First-principles data

1. LaAl2AcO6 [Fm-3m], temperature: 300, grain: 20, mass of: Ac, mass: 144.0: Boltzmann equation in PET-MAD, on a structure that the potential relaxed and DFT didn't, with Ac's mass set to 144 κph,avg (grain size 20 nm, T = 300 K, MLIP-BTE, mass of one species changed) 5.89 W/mK